First-principles data

Al₂GaInN₄ (P3m1) (+2% uniaxial strain parallel to [0001]) was studied in PBE0@PBE, where its calculated energy gap equals 2.77 eV. TaW (Cmmm) (-4.5% [010] uniaxial strain, lateral dimensions fixed) was studied in rSCAN, where its N(E) within ~0.2 eV of EF equals 0.690 states/eV per atom and its average vF equals 6.833 10⁵ m/s. Within PBE+D3(BJ), WMoS2Se2 (P-6m2) (+1.5% uniaxial strain along [1-100]) is found to have a V/N of 18.7 A^3/atom. Within PBEsol, GeSnTa₂ (P3m1) is found to have a V/N of 22.0 A^3/atom. cubic perovskite CaCoO₃ was studied in LAK (remark: doubtful), where its net magnetic moment μ equals 0.54 Bohr magnetons per atom. Within PET-MAD-S 1.6 (machine-learned potential), AlBaSn (P6̄m2) (at the lattice parameters of BaAlGe) is found to have a lowest zone-center optical phonon frequency (negative if imaginary) of -76.05 cm^-1. Within PBE, Sc2AlGaO6 (R-3) (at 15 GPa) is found to have an electron effective mass m* of 2.62 m_e. BiInS₂ (P6̄m2) was studied in PBEsol, where its N(E) within ~0.2 eV of EF equals 0.226 states/eV per atom and its average vF equals 3.955 10⁵ m/s.